DFT results

| Formula | Space group | Functional | Result |
|---|---|---|---|
| orthorhombic barium zinc fluoride | Cmc21 | r²SCAN | elastic constant C44 19.9 GPa; elastic constant C55 44.0 GPa; elastic constant C66 29.5 GPa |
| cubic MgSr2SbO6 | Fm-3m | r²SCAN | elastic constant C11 243 GPa; elastic constant C12 76.3 GPa; elastic constant C44 62.9 GPa |